First-principles data

crystal & symmetry & case & functional & remark & result \\
\hline
MoReO$_6$ & P4mm & niobium substitutional on molybdenum (NbMo), 1 in 4 & PBE & - & electronic DOS in a window of about ±0.4 eV centered on the Fermi energy 0.166 states/eV per atom \\
Ni$_2$CoSi$_6$ & Immm & neutral cobalt on the nickel site (CoNi), 36-atom cell & PBEsol & - & electronic DOS in a window of about ±0.4 eV centered on the Fermi energy 0.171 states/eV per atom \\
SrCo2P2 & I4/mmm & (101) surface, 7.1 Å film & PBEsol & - & WF 4.23 eV \\
B1 aluminum nitride & - & (110) slab, 5.7 Å film & LDA & doubtful: it includes the strain energy of another functional's geometry & surface energy γ 3.69 J m⁻² \\
ordered MoS$_{0.5}$Se$_{1.5}$ & P$\bar{3}$m1 & niobium substitutional on molybdenum (NbMo) (next to 3 S and 3 Se), 1 in 12 & r2SCAN+D3(BJ) & - & lattice constant a 3.285 angstrom; lattice constant c 25.55 angstrom; average bond length at the dopant site (6 nearest neighbors) 2.506 angstrom; relative change in mean atomic volume 0.560 % \\
zinc-blende AlAs & F-43m & (110) surface, 22.3 Å film & PBE & - & mean NN distance 2.473 angstrom; film thickness (nucleus to nucleus) 20.74 angstrom; smallest interatomic separation 2.447 angstrom \\
ordered Sn$_{0.5}$Si$_{0.5}$O$_2$ & Pc & - & MACE-MPA-0 (machine-learned potential) & - & ΔE$_f$ -2.22 eV atom⁻¹ \\
tin carbide & P3m1 & (11$\bar{2}$0) slab, 7.1 Å film & PBEsol & - & WF 4.28 eV \\
B2PSb & P3m1 & (11-20) surface, 6.9 Å film & r²SCAN & - & calculated direct band gap 1.076 eV \\
Janus PtSSe & P3m1 & - & r²SCAN & doubtful: it includes the strain energy of another functional's geometry & ΔE$_f$ -0.41 eV atom⁻¹ \\
SnGeO4 & I41md & (110) surface, 9.2 Å film & LDA & - & electron affinity χ 6.66 eV \\
ordered In$_{0.75}$Ga$_{0.25}$Se & Pm & tin substitutional on indium (SnIn) (site 1 of 3), 16.7% Sn & PBE+D3(BJ) & - & lattice constant a 6.854 angstrom; b lattice parameter 3.976 angstrom; lattice constant c 8.627 angstrom; average bond length at the dopant site (4 nearest neighbors) 2.731 angstrom; relative change in mean atomic volume 0.832 % \\